Relaxed structures from a DFT study of Te on Sb's site at the Sb core of the 30° Shockley partial in GaSb (F-43m)

They can include metastable forms and reference structures, such as a clean host or a free molecule. Learned potentials proposed many of the starting structures, and made any amorphous part.

The defect in the dipole's cell (Ga288Sb287Te, charge +1), relaxed in r2SCAN:
576
Lattice="23.1983 -21.2788 1.0439 21.9976 21.2788 -0.9209 0 0 17.3492" pbc="T T T"
Sb 13.512 10.209 -0.388
Ga 31.076 11.062 -0.313
Sb 18.611 6.637 -0.197
Sb 26.131 6.621 -0.164
Ga 21.124 7.514 -0.162
Ga 28.627 7.501 -0.222
Sb 21.091 10.168 -0.176
Sb 28.594 10.152 -0.226
Ga 23.599 11.046 -0.17
Ga 16.058 11.059 -0.248
Sb 16.071 13.722 -0.219
Ga 26.095 14.585 -0.164
Sb 23.711 3.083 -0.078
Ga 18.684 3.984 -0.126
Ga 26.204 3.969 -0.106
Sb 23.595 13.702 -0.132
Ga 18.598 14.597 -0.143
Sb 26.12 17.242 -0.084
Sb 18.659 17.255 -0.055
Ga 21.182 18.153 -0.026
Sb 14.023 -0.486 0.149
Ga 16.468 0.442 0.058
Ga 23.83 0.431 0.051
Ga 14.037 -3.151 0.306
Ga 29.063 -3.095 0.263
Sb 31.69 -7.493 0.432
Sb 34.227 -3.873 0.433
Ga 11.61 -6.833 0.501
Ga 34.21 -6.557 0.534
Sb 11.628 -4.219 0.51
Sb 9.079 -7.585 0.641
Ga 6.608 -3.137 0.773
Ga 36.775 -3.034 0.929
Sb 6.649 -0.456 0.937
Ga 4.212 0.476 1.047
Sb 44.597 -0.459 1.182
Ga 42.122 0.447 1.246
Sb 4.559 3.119 1.308
Sb 36.935 -0.39 1.406
Ga 7.112 3.977 1.394
Sb 7.168 6.641 1.47
Ga 37.318 4.055 1.622
Sb 37.355 6.693 1.658
Sb 34.833 3.219 1.825
Ga 9.676 7.527 1.756
Ga 32.363 7.561 1.798
Sb 32.342 10.2 1.827
Ga 12.265 11.112 1.767
Sb 12.368 3.043 1.855
Ga 14.882 3.967 1.947
Sb 14.821 6.629 1.886
Sb 29.889 6.632 1.937
Sb 17.317 10.181 1.937
Sb 10.365 -0.682 2.007
Ga 29.949 3.977 2.005
Sb 22.377 6.624 2.016
Ga 17.346 7.525 1.956
Ga 24.88 7.503 2.006
Sb 24.845 10.156 1.995
Ga 27.344 11.034 1.951
Ga 19.836 11.057 1.99
Sb 19.843 13.713 2.029
Sb 27.332 13.685 1.985
Ga 22.355 14.596 2.047
Sb 32.52 -0.435 2.131
Sb 19.946 3.091 2.068
Sb 27.465 3.086 2.066
Ga 22.449 3.971 2.078
Sb 22.402 17.253 2.136
Ga 24.909 18.149 2.113
Sb 25.132 -0.454 2.21
Ga 20.1 0.441 2.242
Ga 27.624 0.434 2.167
Ga 22.765 -17.265 2.35
Sb 17.612 -0.451 2.29
Ga 12.735 0.421 2.261
Sb 20.263 -18.167 2.382
Sb 22.831 -14.61 2.43
Ga 25.339 -13.721 2.443
Ga 22.827 -6.639 2.439
Sb 22.769 -3.986 2.37
Ga 17.754 -3.106 2.396
Ga 25.271 -3.105 2.373
Ga 17.848 -13.708 2.495
Sb 17.852 -11.058 2.521
Sb 25.363 -11.064 2.472
Ga 20.348 -10.175 2.473
Ga 27.874 -10.18 2.521
Sb 20.327 -7.522 2.456
Sb 27.873 -7.523 2.492
Ga 15.313 -6.665 2.537
Sb 15.274 -4.009 2.483
Sb 30.352 -3.977 2.476
Ga 32.862 -3.051 2.529
Ga 30.388 -6.635 2.575
Ga 10.337 -3.273 2.617
Sb 32.948 -11.08 2.675
Ga 12.85 -10.224 2.661
Sb 12.835 -7.582 2.694
Sb 35.478 -7.491 2.74
Ga 34.81 0.707 2.662
Ga 7.826 -6.719 2.827
Sb 7.841 -4.075 2.887
Ga 38.015 -6.649 2.984
Ga 8.11 0.441 2.998
Sb 38.066 -3.989 3.07
Ga 40.616 -3.125 3.167
Sb 3.049 -0.461 3.22
Ga 0.577 0.454 3.286
Sb 40.89 -0.471 3.4
Ga 38.424 0.394 3.502
Sb 8.426 3.059 3.541
Sb 38.54 3.085 3.733
Ga 36.112 7.557 3.847
Ga 10.986 3.873 3.938
Sb 11.008 6.566 3.9
Ga 33.628 4.17 3.986
Sb 33.591 6.776 3.98
Ga 13.522 7.516 4.018
Sb 13.523 10.19 3.958
Ga 31.095 11.051 4.021
Sb 18.601 6.63 4.144
Ga 28.637 7.514 4.112
Sb 28.6 10.165 4.109
Ga 16.049 11.069 4.094
Sb 16.063 13.733 4.125
Sb 16.154 3.088 4.165
Sb 31.21 3.09 4.158
Ga 18.671 3.974 4.215
Ga 26.207 3.968 4.229
Sb 26.143 6.623 4.171
Ga 21.116 7.51 4.176
Sb 21.09 10.166 4.161
Ga 23.599 11.048 4.167
Sb 23.605 13.706 4.203
Ga 18.589 14.6 4.202
Ga 26.11 14.591 4.172
Sb 26.156 17.251 4.249
Ga 31.277 0.409 4.311
Sb 23.715 3.086 4.256
Sb 18.641 17.257 4.297
Ga 21.16 18.152 4.319
Sb 21.395 -0.45 4.396
Sb 28.807 -0.456 4.392
Ga 16.295 0.441 4.428
Ga 23.881 0.436 4.372
Sb 23.997 -18.161 4.511
Ga 26.517 -17.261 4.531
Ga 21.509 -3.102 4.529
Sb 13.793 -0.478 4.547
Ga 19.022 -17.271 4.57
Sb 19.083 -14.614 4.644
Sb 26.597 -14.604 4.611
Ga 21.581 -13.722 4.608
Sb 21.596 -11.065 4.639
Ga 24.1 -10.18 4.638
Sb 24.085 -7.525 4.618
Ga 19.074 -6.644 4.626
Ga 26.594 -6.647 4.646
Sb 19.018 -3.992 4.562
Sb 26.542 -3.994 4.566
Ga 14.009 -3.13 4.646
Ga 29.048 -3.099 4.607
Ga 29.119 -13.718 4.685
Sb 29.153 -11.056 4.7
Ga 16.604 -10.182 4.701
Sb 16.582 -7.533 4.691
Sb 14.119 -11.088 4.796
Ga 31.677 -10.178 4.828
Sb 31.698 -7.501 4.765
Ga 11.547 -6.657 4.848
Sb 34.247 -3.877 4.767
Ga 34.218 -6.56 4.87
Sb 11.523 -3.986 4.863
Sb 9.073 -7.579 4.978
Ga 6.668 -3.15 5.104
Ga 36.818 -3.078 5.245
Sb 6.914 -0.482 5.214
Ga 34.9 0.7 5.174
Ga 4.414 0.45 5.338
Sb 44.51 -0.458 5.554
Ga 42.033 0.449 5.634
Sb 4.591 3.108 5.635
Sb 37.184 -0.461 5.689
Ga 7.129 3.98 5.701
Sb 7.189 6.644 5.805
Ga 37.346 4.06 5.918
Sb 37.365 6.697 5.992
Ga 9.714 7.508 6.021
Sb 34.876 3.198 6.075
Ga 12.255 11.109 6.094
Sb 12.322 3.024 6.193
Sb 14.803 6.62 6.21
Ga 32.355 7.572 6.183
Sb 32.34 10.208 6.186
Ga 14.847 3.953 6.295
Ga 29.94 3.982 6.304
Sb 29.881 6.637 6.276
Ga 17.326 7.512 6.295
Ga 24.881 7.502 6.338
Sb 17.313 10.172 6.27
Sb 24.843 10.154 6.331
Ga 19.832 11.049 6.327
Ga 27.342 11.029 6.29
Sb 27.327 13.679 6.329
Sb 32.748 -0.378 6.412
Sb 19.949 3.092 6.402
Sb 27.457 3.086 6.406
Ga 22.451 3.971 6.414
Sb 22.378 6.624 6.35
Sb 19.847 13.706 6.362
Ga 22.358 14.594 6.379
Ga 24.918 18.154 6.436
Ga 20.125 0.443 6.538
Sb 22.412 17.252 6.462
Sb 17.645 -0.455 6.559
Sb 25.096 -0.457 6.577
Ga 27.574 0.433 6.55
Sb 20.248 -18.164 6.725
Ga 22.755 -17.264 6.692
Sb 22.765 -3.988 6.713
Ga 17.756 -3.108 6.719
Ga 25.266 -3.108 6.714
Sb 22.829 -14.608 6.768
Ga 17.856 -13.704 6.827
Ga 25.338 -13.713 6.78
Sb 25.367 -11.057 6.808
Ga 20.35 -10.174 6.814
Sb 20.324 -7.522 6.8
Sb 27.885 -7.514 6.827
Ga 22.824 -6.641 6.781
Sb 15.276 -4.012 6.803
Sb 30.377 -3.958 6.805
Ga 12.565 0.415 6.764
Sb 17.854 -11.055 6.861
Ga 27.882 -10.174 6.859
Ga 15.319 -6.667 6.861
Ga 30.404 -6.622 6.905
Ga 32.891 -3.013 6.85
Sb 32.944 -11.094 7.02
Ga 12.85 -10.227 6.963
Sb 12.839 -7.587 6.959
Sb 35.473 -7.493 7.081
Ga 10.306 -3.265 7.141
Ga 7.82 -6.73 7.171
Ga 38.005 -6.644 7.335
Sb 7.817 -4.09 7.261
Sb 38.047 -3.982 7.439
Ga 40.591 -3.113 7.519
Sb 3.105 -0.454 7.48
Ga 7.937 0.474 7.5
Ga 0.63 0.456 7.563
Sb 10.288 -0.672 7.752
Sb 40.768 -0.45 7.797
Ga 38.282 0.485 7.942
Sb 8.391 3.087 7.888
Sb 38.512 3.143 8.085
Sb 10.985 6.583 8.23
Ga 36.11 7.563 8.181
Ga 10.97 3.896 8.272
Ga 33.643 4.006 8.297
Sb 33.627 6.663 8.305
Ga 13.508 7.51 8.343
Sb 13.519 10.186 8.286
Sb 28.593 10.152 8.449
Ga 16.047 11.06 8.426
Ga 31.076 11.062 8.362
Sb 16.171 3.088 8.496
Sb 31.176 3.119 8.483
Ga 18.675 3.985 8.548
Sb 18.608 6.639 8.478
Sb 26.13 6.621 8.511
Ga 21.12 7.513 8.512
Ga 28.625 7.501 8.453
Sb 21.09 10.168 8.499
Ga 23.597 11.046 8.504
Sb 16.073 13.722 8.455
Sb 23.594 13.702 8.542
Ga 18.597 14.599 8.531
Ga 26.094 14.585 8.511
Ga 31.405 0.476 8.554
Sb 23.709 3.083 8.596
Ga 26.203 3.969 8.569
Sb 26.12 17.241 8.59
Sb 18.66 17.256 8.62
Ga 21.182 18.154 8.648
Sb 21.339 -0.45 8.747
Sb 28.913 -0.448 8.688
Ga 16.462 0.449 8.733
Ga 23.829 0.431 8.726
Sb 24.009 -18.161 8.839
Sb 14.019 -0.483 8.824
Ga 19.019 -17.267 8.916
Ga 26.527 -17.263 8.852
Sb 26.598 -14.606 8.941
Ga 21.581 -13.721 8.946
Sb 19.002 -3.988 8.901
Sb 26.553 -3.985 8.9
Ga 21.495 -3.102 8.867
Ga 29.064 -3.097 8.936
Sb 19.08 -14.609 8.984
Ga 29.12 -13.73 9.009
Sb 21.601 -11.065 8.976
Sb 29.154 -11.064 9.036
Ga 16.592 -10.185 9.039
Ga 24.105 -10.178 8.975
Sb 16.565 -7.533 9.032
Sb 24.094 -7.522 8.954
Ga 19.059 -6.642 8.966
Ga 26.603 -6.641 8.979
Ga 14.036 -3.147 8.98
Sb 14.096 -11.067 9.133
Sb 31.691 -7.499 9.106
Sb 34.228 -3.873 9.107
Ga 31.675 -10.174 9.158
Ga 11.61 -6.832 9.176
Ga 34.209 -6.557 9.208
Sb 11.628 -4.218 9.184
Sb 9.079 -7.585 9.316
Ga 6.607 -3.136 9.447
Ga 36.775 -3.033 9.603
Sb 6.647 -0.457 9.608
Ga 4.212 0.477 9.721
Sb 44.597 -0.458 9.856
Ga 42.122 0.447 9.921
Sb 4.563 3.119 9.98
Ga 7.114 3.988 10.045
Sb 36.936 -0.389 10.08
Sb 7.176 6.65 10.15
Ga 37.318 4.055 10.297
Sb 37.356 6.693 10.332
Ga 9.706 7.51 10.354
Ga 12.255 11.108 10.421
Sb 12.361 3.044 10.501
Sb 34.833 3.219 10.5
Sb 14.815 6.637 10.533
Ga 32.362 7.561 10.473
Sb 32.342 10.2 10.501
Ga 14.867 3.978 10.622
Sb 29.888 6.632 10.611
Ga 17.334 7.523 10.63
Sb 17.315 10.18 10.607
Ga 27.343 11.034 10.626
Sb 10.367 -0.679 10.678
Sb 19.943 3.092 10.741
Sb 27.464 3.086 10.74
Ga 29.949 3.977 10.679
Sb 22.374 6.624 10.691
Ga 24.877 7.503 10.681
Sb 24.844 10.156 10.669
Ga 19.833 11.056 10.664
Sb 19.843 13.713 10.703
Sb 27.332 13.685 10.66
Ga 22.354 14.596 10.722
Sb 32.52 -0.435 10.806
Ga 27.624 0.433 10.841
Ga 22.446 3.971 10.752
Sb 22.402 17.253 10.81
Ga 24.909 18.148 10.787
Sb 25.132 -0.455 10.884
Ga 12.733 0.435 10.935
Ga 20.098 0.443 10.917
Ga 22.765 -17.265 11.024
Sb 22.769 -3.986 11.044
Ga 25.271 -3.106 11.047
Sb 17.61 -0.449 10.962
Sb 20.263 -18.167 11.057
Sb 22.831 -14.61 11.104
Ga 25.339 -13.722 11.113
Sb 25.365 -11.065 11.146
Ga 20.349 -10.175 11.147
Sb 20.327 -7.523 11.13
Ga 22.827 -6.639 11.113
Ga 17.753 -3.103 11.07
Ga 17.849 -13.708 11.169
Sb 17.852 -11.058 11.195
Ga 27.877 -10.182 11.189
Sb 27.874 -7.524 11.166
Ga 15.313 -6.662 11.212
Ga 30.388 -6.635 11.246
Sb 15.272 -4.006 11.158
Sb 30.352 -3.977 11.15
Ga 32.862 -3.051 11.203
Ga 12.85 -10.224 11.336
Ga 10.337 -3.269 11.289
Ga 34.811 0.707 11.335
Sb 32.942 -11.091 11.354
Sb 12.835 -7.581 11.368
Sb 35.478 -7.494 11.412
Ga 7.826 -6.718 11.502
Sb 7.841 -4.074 11.562
Ga 38.013 -6.648 11.656
Sb 38.067 -3.989 11.744
Ga 8.111 0.442 11.665
Ga 40.616 -3.125 11.842
Sb 3.049 -0.461 11.894
Ga 0.576 0.454 11.961
Sb 40.891 -0.471 12.075
Ga 38.424 0.394 12.177
Sb 8.428 3.062 12.197
Sb 38.54 3.085 12.408
Sb 11.011 6.565 12.549
Ga 36.112 7.557 12.521
Ga 10.989 3.873 12.587
Sb 13.523 10.191 12.617
Ga 33.627 4.17 12.66
Sb 33.591 6.776 12.654
Ga 13.522 7.517 12.668
Ga 31.095 11.05 12.696
Sb 16.155 3.089 12.831
Sb 31.21 3.09 12.832
Sb 18.598 6.631 12.816
Sb 26.143 6.623 12.845
Ga 28.637 7.514 12.786
Sb 21.089 10.166 12.835
Sb 28.599 10.165 12.784
Ga 23.598 11.049 12.842
Ga 16.048 11.07 12.763
Sb 16.063 13.733 12.797
Ga 26.11 14.591 12.847
Sb 23.715 3.086 12.93
Ga 18.671 3.975 12.89
Ga 26.207 3.968 12.904
Ga 21.113 7.511 12.852
Sb 23.605 13.706 12.877
Ga 18.589 14.6 12.875
Sb 26.157 17.252 12.924
Ga 23.881 0.436 13.046
Ga 31.277 0.409 12.985
Sb 18.641 17.257 12.971
Ga 21.16 18.152 12.993
Sb 21.395 -0.45 13.07
Sb 28.807 -0.455 13.066
Ga 16.295 0.443 13.102
Sb 23.997 -18.161 13.186
Ga 19.022 -17.271 13.245
Ga 26.517 -17.261 13.2
Sb 19.018 -3.992 13.235
Sb 26.542 -3.994 13.24
Ga 21.509 -3.102 13.203
Sb 13.792 -0.475 13.217
Sb 19.083 -14.614 13.318
Sb 26.589 -14.605 13.288
Ga 21.581 -13.722 13.281
Ga 29.107 -13.716 13.342
Sb 21.596 -11.066 13.313
Ga 24.1 -10.18 13.31
Sb 24.085 -7.525 13.292
Ga 19.075 -6.644 13.301
Ga 26.594 -6.647 13.318
Ga 14.009 -3.128 13.322
Ga 29.048 -3.099 13.281
Sb 29.15 -11.055 13.375
Ga 16.604 -10.182 13.375
Sb 16.582 -7.533 13.365
Sb 31.696 -7.494 13.442
Sb 34.247 -3.876 13.441
Sb 14.12 -11.088 13.47
Ga 31.671 -10.169 13.485
Ga 11.547 -6.657 13.522
Ga 34.218 -6.559 13.539
Sb 11.523 -3.985 13.535
Sb 9.073 -7.579 13.652
Ga 6.669 -3.148 13.779
Ga 34.9 0.7 13.847
Ga 36.818 -3.078 13.919
Sb 6.915 -0.479 13.884
Ga 4.414 0.448 14.011
Sb 44.51 -0.458 14.229
Ga 42.032 0.449 14.309
Sb 4.589 3.107 14.308
Sb 37.184 -0.461 14.363
Ga 7.13 3.969 14.354
Sb 7.161 6.636 14.479
Ga 37.345 4.06 14.593
Ga 9.662 7.553 14.587
Sb 34.876 3.198 14.749
Sb 37.365 6.696 14.666
Sb 12.334 3.027 14.844
Ga 12.264 11.115 14.751
Sb 14.803 6.611 14.862
Ga 32.355 7.572 14.857
Sb 17.312 10.173 14.941
Sb 32.34 10.208 14.861
Ga 14.865 3.945 14.971
Ga 29.94 3.982 14.978
Sb 22.38 6.624 15.024
Sb 29.882 6.637 14.95
Ga 17.331 7.514 14.972
Ga 24.882 7.502 15.013
Sb 24.844 10.154 15.005
Ga 19.834 11.049 15.001
Ga 27.343 11.029 14.965
Sb 19.847 13.706 15.036
Sb 27.327 13.68 15.004
Sb 32.748 -0.377 15.087
Sb 19.952 3.091 15.075
Sb 27.457 3.087 15.08
Ga 22.453 3.971 15.088
Ga 22.359 14.594 15.054
Sb 22.412 17.251 15.136
Ga 24.919 18.154 15.111
Sb 17.647 -0.456 15.232
Ga 20.127 0.441 15.212
Ga 27.574 0.434 15.225
Sb 25.096 -0.457 15.251
Sb 20.247 -18.165 15.4
Ga 22.754 -17.264 15.366
Sb 22.825 -14.608 15.445
Sb 22.765 -3.988 15.387
Ga 17.757 -3.11 15.393
Ga 25.266 -3.108 15.388
Ga 12.57 0.413 15.44
Ga 17.855 -13.705 15.501
Ga 25.332 -13.712 15.454
Sb 17.853 -11.056 15.536
Sb 25.364 -11.056 15.484
Ga 20.35 -10.174 15.488
Ga 27.877 -10.171 15.529
Sb 20.324 -7.522 15.474
Sb 27.883 -7.512 15.502
Ga 15.32 -6.668 15.536
Ga 22.824 -6.641 15.455
Sb 15.277 -4.013 15.477
Sb 30.375 -3.954 15.481
Ga 32.89 -3.012 15.525
Ga 12.85 -10.227 15.637
Sb 12.839 -7.587 15.633
Ga 30.401 -6.618 15.58
Sb 32.943 -11.064 15.697
Sb 35.473 -7.489 15.754
Ga 7.82 -6.731 15.846
Ga 10.307 -3.269 15.814
Sb 7.818 -4.089 15.935
Ga 38.007 -6.643 16.007
Sb 38.046 -3.981 16.113
Ga 40.591 -3.113 16.193
Sb 3.106 -0.454 16.155
Ga 0.63 0.455 16.238
Ga 7.941 0.463 16.174
Sb 10.293 -0.674 16.429
Sb 40.767 -0.451 16.471
Ga 38.281 0.484 16.617
Sb 8.368 3.089 16.567
Sb 38.511 3.143 16.76
Te 10.988 6.574 16.898
Ga 36.11 7.563 16.856
Ga 10.972 3.772 16.955
Ga 33.643 4.006 16.971
Sb 33.626 6.663 16.979
Ga 13.615 7.547 17.025
Ga 31.405 0.477 17.229
Sb 16.181 3.082 17.171
Sb 31.176 3.119 17.158
Sb 21.34 -0.451 17.421
Sb 28.913 -0.446 17.363
Sb 24.009 -18.161 17.514
Ga 26.527 -17.263 17.527
Ga 21.496 -3.103 17.542
Ga 19.018 -17.267 17.591
Sb 26.593 -14.606 17.617
Ga 21.578 -13.721 17.623
Sb 24.093 -7.522 17.629
Ga 19.059 -6.643 17.641
Sb 19.003 -3.989 17.576
Sb 26.553 -3.984 17.575
Sb 19.078 -14.609 17.66
Ga 29.11 -13.722 17.685
Sb 21.6 -11.064 17.651
Sb 29.147 -11.059 17.711
Ga 16.592 -10.186 17.714
Ga 24.103 -10.177 17.651
Sb 16.566 -7.534 17.706
Ga 26.602 -6.639 17.655
Sb 14.096 -11.067 17.807
Ga 31.663 -10.167 17.837
